[HSE06] hexagonal lanthanum oxide (space group P-3m1), V_La, charge 0, spin 1/2, about C1 symmetry (remark: a lower, rearranged state exists; the state is in doubt): net unpaired spin on all lanthanum atoms combined = 0.00 electrons, net unpaired spin on all oxygen atoms combined = 1.00 electrons